Calculated properties

luzonite Ga3AlAs4, Pt at an interstitial site (Pt_i), an ordered alloy
functional: HSE06
remark: a lower state may be missing; this method missed its lab check
highest stable charge state: 1 e
q_min (lowest stable charge state): 0.00 e

a bilayer of SnSSe (Se-Sn-S from the bottom) on SnSe2 in AbC BcA stacking, sites lettered from the bottom, anions in capitals, strained to a common lattice
functional: HSE06 on r²SCAN+rVV10 geometries
remark: not checked against measurements
valence band edge position EV relative to E_vac above the slab (at 0.24 of the path from Γ to M): -6.747 eV
layer-projected weight of the valence band maximum (VBM) on layer 1 from the bottom: 97 %
layer-projected weight of the valence band maximum (VBM) on layer 2 from the bottom: 3 %
conduction band minimum at M relative to the top vacuum level: -5.508 eV
layer-resolved CBM weight (layer 1, numbered bottom to top): 60 %
layer-resolved CBM weight (layer 2, numbered bottom to top): 40 %